DFT results

1. Cu2Au8Al3 in Cmmm: DFT (r2SCAN) colour CIELAB (L*) 90, colour CIELAB (a*) 2, colour CIELAB (b*) 6, colour CIELAB (C*) 7
2. AgPbPuO5 in C2/c: r²SCAN+U formation energy -1.65 eV/atom